Calculated properties

When a P vacancy with added H near the interface of Al2O3 on In-terminated InP(001) (2.0 Å into the InP from interface 1, the upper cation-terminated (001) face of InP against Al2O3) is calculated with hybrid DFT (HSE06) (remark: one site in one model; includes a wider rearrangement of the stack; the passivant doesn't stay bonded at the defect; its depth differs with its charge; not checked against measurements), the energy gained by binding H, relative to interstitial H 9.1 Å into InP, for E$_{F}$ at the InP valence-band edge is 0.61 eV and the energy to release H into an interstitial site 9.1 Å into InP, Fermi level mid-gap in InP is 0.61 eV.